First-principles data

Au2Zn2In (P4/mbm), (100) surface, 3.9 Å film; r²SCAN; surface formation energy: 0.88 J m⁻²
Ag5Pd2La4 (P2/m, #10), (001) slab, 8.9 Å film; HISS (remark: doubtful: it includes the strain energy of another functional's geometry); surface formation energy: 1.00 J m⁻²
Cd2MgS3 (P-3m1, #164), (10-10) slab, 9.8 Å film; PET-MAD-S 1.6+D3(BJ) (machine-learned potential); surface formation energy: 1.26 J m⁻²
Ni3Si4 (C2/m, #12), (001) slab, 4.5 Å film; HISS (remark: doubtful: it includes the strain energy of another functional's geometry); surface formation energy: 1.69 J m⁻²
Mo3Nb2 (P4/mmm, #123), (110) slab, 9.0 Å film; r²SCAN; surface formation energy: 2.76 J m⁻²
SnKF3 (R-3, #148), (10-11) slab, 21.4 Å film; r²SCAN; surface formation energy: 0.28 J m⁻²
InRh2Zr2 (P4/mbm, #127), (100) slab, 3.7 Å film; HSE06 (remark: doubtful: it includes the strain energy of another functional's geometry); surface formation energy: 1.83 J m⁻²
beta-Ni4Mo, (101) slab, 8.9 Å film; HISS+SOC (remark: doubtful: it includes the strain energy of another functional's geometry); surface formation energy: 2.96 J m⁻²